## Cu₃Sb₂ in Ibam, No. 72
r2SCAN results
orbital-resolved DOS at EF for Cu 3d (eV⁻¹ per Cu atom): 0.13
orbital-resolved DOS at EF for Sb 5s (eV⁻¹ per Sb atom): 0.037
orbital-resolved DOS at EF for Sb 5p (eV⁻¹ per Sb atom): 0.63

## Ca₃Mg₄Au₄ in Immm, No. 71
r2SCAN results
orbital-resolved DOS at EF for Ca 3d (eV⁻¹ per Ca atom): 0.49
orbital-resolved DOS at EF for Au 5d (eV⁻¹ per Au atom): 0.036

## Au₇Al₅ in C2/m, No. 12
r2SCAN results
orbital-resolved DOS at EF for Au 5d (eV⁻¹ per Au atom): 0.067
orbital-resolved DOS at EF for Al 3p (eV⁻¹ per Al atom): 0.29

## Sr2MgPt4As3 in P-4m2
r2SCAN results
orbital-resolved DOS at EF for Sr 4d (eV⁻¹ per Sr atom): 0.35
orbital-resolved DOS at EF for Pt 5d (eV⁻¹ per Pt atom): 0.43
orbital-resolved DOS at EF for As 4s (eV⁻¹ per As atom): 0.066
orbital-resolved DOS at EF for As 4p (eV⁻¹ per As atom): 0.46

## SrNiPu₂N₄ in Cmcm, No. 63
r2SCAN results
orbital-resolved DOS at EF for Sr 4d (eV⁻¹ per Sr atom): 0.076
orbital-resolved DOS at EF for Ni 3d (eV⁻¹ per Ni atom): 0.55
orbital-resolved DOS at EF for Pu 6d (eV⁻¹ per Pu atom): 0.094
orbital-resolved DOS at EF for Pu 5f (eV⁻¹ per Pu atom): 0.85
orbital-resolved DOS at EF for N 2p (eV⁻¹ per N atom): 0.080

## Mg₃PtAg₂ in P4/mmm, No. 123
r2SCAN results
orbital-resolved DOS at EF for Pt 5d (eV⁻¹ per Pt atom): 0.28
orbital-resolved DOS at EF for Ag 4d (eV⁻¹ per Ag atom): 0.027

## CaPd₃Al₂ in P6/mmm, No. 191
r2SCAN results
orbital-resolved DOS at EF for Ca 3d (eV⁻¹ per Ca atom): 0.14
orbital-resolved DOS at EF for Pd 4d (eV⁻¹ per Pd atom): 0.11
orbital-resolved DOS at EF for Al 3p (eV⁻¹ per Al atom): 0.31

## Sc4Ru2PtIn in R-3m
r2SCAN results
orbital-resolved DOS at EF for Sc 3d (eV⁻¹ per Sc atom): 0.26
orbital-resolved DOS at EF for Ru 4d (eV⁻¹ per Ru atom): 0.25
orbital-resolved DOS at EF for Pt 5d (eV⁻¹ per Pt atom): 0.085
orbital-resolved DOS at EF for In 5s (eV⁻¹ per In atom): 0.029
orbital-resolved DOS at EF for In 5p (eV⁻¹ per In atom): 0.26

## KBaHg₄ in Imm2, No. 44
r2SCAN results
orbital-resolved DOS at EF for Ba 5d (eV⁻¹ per Ba atom): 1.35
orbital-resolved DOS at EF for Hg 5d (eV⁻¹ per Hg atom): 0.008

## ScNi3Cu2 in P6/mmm
r2SCAN results
orbital-resolved DOS at EF for Sc 3d (eV⁻¹ per Sc atom): 0.50
orbital-resolved DOS at EF for Ni 3d (eV⁻¹ per Ni atom): 0.87
orbital-resolved DOS at EF for Cu 3d (eV⁻¹ per Cu atom): 0.13

## Cs₃KAu₃ in C2/m, No. 12
r2SCAN results
orbital-resolved DOS at EF for Au 5d (eV⁻¹ per Au atom): 0.007

## Ta2Au in P42/mnm
r2SCAN results
orbital-resolved DOS at EF for Ta 5d (eV⁻¹ per Ta atom): 0.91
orbital-resolved DOS at EF for Au 5d (eV⁻¹ per Au atom): 0.19

## Sc₃Pd₂In₃ in P6̄2m, No. 189
r2SCAN results
orbital-resolved DOS at EF for Sc 3d (eV⁻¹ per Sc atom): 0.82
orbital-resolved DOS at EF for Pd 4d (eV⁻¹ per Pd atom): 0.10
orbital-resolved DOS at EF for In 5s (eV⁻¹ per In atom): 0.036
orbital-resolved DOS at EF for In 5p (eV⁻¹ per In atom): 0.38

## La₃Pd₂Sb₄ in C2/m, No. 12
r2SCAN+rVV10 results
orbital-resolved DOS at EF for La 5d (eV⁻¹ per La atom): 0.30
orbital-resolved DOS at EF for La 4f (eV⁻¹ per La atom): 0.078
orbital-resolved DOS at EF for Pd 4d (eV⁻¹ per Pd atom): 0.18
orbital-resolved DOS at EF for Sb 5s (eV⁻¹ per Sb atom): 0.015
orbital-resolved DOS at EF for Sb 5p (eV⁻¹ per Sb atom): 0.30

## Zr5Fe2Au in I4/mcm
r2SCAN results
orbital-resolved DOS at EF for Zr 4d (eV⁻¹ per Zr atom): 0.83
orbital-resolved DOS at EF for Fe 3d (eV⁻¹ per Fe atom): 0.70
orbital-resolved DOS at EF for Au 5d (eV⁻¹ per Au atom): 0.087

## Y₅PtGa₂ in Pbam, No. 55
r2SCAN results
orbital-resolved DOS at EF for Y 4d (eV⁻¹ per Y atom): 0.67
orbital-resolved DOS at EF for Pt 5d (eV⁻¹ per Pt atom): 0.088
orbital-resolved DOS at EF for Ga 4s (eV⁻¹ per Ga atom): 0.016
orbital-resolved DOS at EF for Ga 4p (eV⁻¹ per Ga atom): 0.50

## zinc (Zn) in R3̄m, No. 166
r2SCAN results
orbital-resolved DOS at EF for Zn 3d (eV⁻¹ per Zn atom): 0.004

## MgSb2 in Immm
r2SCAN+rVV10 results
orbital-resolved DOS at EF for Sb 5s (eV⁻¹ per Sb atom): 0.052
orbital-resolved DOS at EF for Sb 5p (eV⁻¹ per Sb atom): 0.44

## PtZr₆Br₁₅ in Im3̄m, No. 229
r2SCAN+rVV10 results
orbital-resolved DOS at EF for Pt 5d (eV⁻¹ per Pt atom): 1.04
orbital-resolved DOS at EF for Zr 4d (eV⁻¹ per Zr atom): 1.42
orbital-resolved DOS at EF for Br 4p (eV⁻¹ per Br atom): 0.049

## Y₃MnTe in P2₁/m, No. 11
r2SCAN+rVV10 results
orbital-resolved DOS at EF for Y 4d (eV⁻¹ per Y atom): 0.85
orbital-resolved DOS at EF for Mn 3d (eV⁻¹ per Mn atom): 0.44
orbital-resolved DOS at EF for Te 5s (eV⁻¹ per Te atom): 0.013
orbital-resolved DOS at EF for Te 5p (eV⁻¹ per Te atom): 0.074

## Ag2Au3Zn6 in Cmmm
r2SCAN results
orbital-resolved DOS at EF for Ag 4d (eV⁻¹ per Ag atom): 0.038
orbital-resolved DOS at EF for Au 5d (eV⁻¹ per Au atom): 0.066
orbital-resolved DOS at EF for Zn 3d (eV⁻¹ per Zn atom): 0.004

## ScMgZr₂C in P4/mmm, No. 123
r2SCAN results
orbital-resolved DOS at EF for Sc 3d (eV⁻¹ per Sc atom): 0.55
orbital-resolved DOS at EF for Zr 4d (eV⁻¹ per Zr atom): 0.75
orbital-resolved DOS at EF for C 2p (eV⁻¹ per C atom): 0.077

## Sc₂HfCo in Pnma, No. 62
r2SCAN results
orbital-resolved DOS at EF for Sc 3d (eV⁻¹ per Sc atom): 0.76
orbital-resolved DOS at EF for Hf 5d (eV⁻¹ per Hf atom): 1.07
orbital-resolved DOS at EF for Co 3d (eV⁻¹ per Co atom): 0.55

## RhPd₂AuIn₄ in R3̄m, No. 166
r2SCAN results
orbital-resolved DOS at EF for Rh 4d (eV⁻¹ per Rh atom): 0.89
orbital-resolved DOS at EF for Pd 4d (eV⁻¹ per Pd atom): 0.25
orbital-resolved DOS at EF for Au 5d (eV⁻¹ per Au atom): 0.064
orbital-resolved DOS at EF for In 5s (eV⁻¹ per In atom): 0.13
orbital-resolved DOS at EF for In 5p (eV⁻¹ per In atom): 0.31

## scandium monosilicide (ScSi) in Pnma, No. 62
r2SCAN results
orbital-resolved DOS at EF for Sc 3d (eV⁻¹ per Sc atom): 0.68
orbital-resolved DOS at EF for Si 3p (eV⁻¹ per Si atom): 0.13

## Sr₂BiSnO₆ in P2₁/c, No. 14
r2SCAN results
orbital-resolved DOS at EF for Sr 4d (eV⁻¹ per Sr atom): 0.014
orbital-resolved DOS at EF for Bi 6s (eV⁻¹ per Bi atom): 0.48
orbital-resolved DOS at EF for Bi 6p (eV⁻¹ per Bi atom): 0.007
orbital-resolved DOS at EF for Sn 5s (eV⁻¹ per Sn atom): 0.025
orbital-resolved DOS at EF for Sn 5p (eV⁻¹ per Sn atom): 0.066
orbital-resolved DOS at EF for O 2p (eV⁻¹ per O atom): 0.20

## Pd₂IrO₆ in Pnnm, No. 58
r2SCAN results
orbital-resolved DOS at EF for Pd 4d (eV⁻¹ per Pd atom): 0.26
orbital-resolved DOS at EF for Ir 5d (eV⁻¹ per Ir atom): 0.39
orbital-resolved DOS at EF for O 2p (eV⁻¹ per O atom): 0.13

## Ba₂CuAu₃ in Fmmm, No. 69
r2SCAN results
orbital-resolved DOS at EF for Ba 5d (eV⁻¹ per Ba atom): 0.41
orbital-resolved DOS at EF for Cu 3d (eV⁻¹ per Cu atom): 0.054
orbital-resolved DOS at EF for Au 5d (eV⁻¹ per Au atom): 0.036

## Eu₄AsSe₃ in I4/mmm, No. 139
r2SCAN+rVV10 results
orbital-resolved DOS at EF for Eu 5d (eV⁻¹ per Eu atom): 0.12
orbital-resolved DOS at EF for Eu 4f (eV⁻¹ per Eu atom): 2.05
orbital-resolved DOS at EF for As 4s (eV⁻¹ per As atom): 0.004
orbital-resolved DOS at EF for As 4p (eV⁻¹ per As atom): 0.28
orbital-resolved DOS at EF for Se 4p (eV⁻¹ per Se atom): 0.094

## YAg2SnS4 in I-4m2
r2SCAN results
orbital-resolved DOS at EF for Ag 4d (eV⁻¹ per Ag atom): 0.16
orbital-resolved DOS at EF for Y 4d (eV⁻¹ per Y atom): 0.095
orbital-resolved DOS at EF for Sn 5s (eV⁻¹ per Sn atom): 0.30
orbital-resolved DOS at EF for Sn 5p (eV⁻¹ per Sn atom): 0.11
orbital-resolved DOS at EF for S 3p (eV⁻¹ per S atom): 0.26

## Y₄Ir₂Au in R3̄m, No. 166
r2SCAN results
orbital-resolved DOS at EF for Y 4d (eV⁻¹ per Y atom): 0.54
orbital-resolved DOS at EF for Ir 5d (eV⁻¹ per Ir atom): 0.18
orbital-resolved DOS at EF for Au 5d (eV⁻¹ per Au atom): 0.087

## AuH₃SI₃ in Pc, No. 7
r2SCAN+rVV10 results
orbital-resolved DOS at EF for Au 5d (eV⁻¹ per Au atom): 0.12
orbital-resolved DOS at EF for H 1s (eV⁻¹ per H atom): 0.00
orbital-resolved DOS at EF for S 3p (eV⁻¹ per S atom): 0.002
orbital-resolved DOS at EF for I 5p (eV⁻¹ per I atom): 0.12